{"compound": "CdS", "space_group": "#186", "method": "DFT (PBEsol)", "lattice constant a [Å]": 4.129, "lattice constant c [Å]": 26.94, "density [g/cm³]": 4.825, "mean distance to the nearest neighbour [Å]": 2.527, "observed": "CdS (greenockite, hexagonal, P63mc): density = 4.82 g/cm³"}